Calculations on the surface reaction Si2H6* → SiH3SiH2* + H* over Ru(0001) in the presence of 2.5 adsorbed acac groups per nm² (1.59 nm² cell, acac: acetylacetonate) with r2SCAN+rVV10//rev-vdW-DF2 (remark: the same calculation in rev-vdW-DF2 missed its lab check on clean surfaces' barriers; an adsorbate has partly split; an adsorbed state may be short-lived; it may split as it lands; the top lies below the separated reactants or products) yield an activation barrier from the adsorbed reactant of 0.17 eV.